alpha-Al₂O₃ in #167, O-site F next to O-site F, charge +1, spin 1/2, about C2 symmetry, nucleus: Al with 4 O at 1.80 to 1.99 Å, with the most spin, mean of 2 alike
functional: PBEsol on HSE06 geometries
remark: this charge is never the stable one
quadrupole coupling eQVzz/h of ²⁷Al: -1.59 MHz
net spin on the atom (in its Voronoi cell): 0.208 electrons

AlN, Al-site Ga next to a vacant N site, charge +2, spin 1/2, about Cs symmetry, nucleus: Al with 4 N at 1.88 to 1.89 Å, 3.13 Å from the atom with the most spin
functional: DD-PBE0 on HSE06 geometries
quadrupole coupling eQVzz/h of ²⁷Al: 0.82 MHz
net spin on the atom (in its Voronoi cell): 0.004 electrons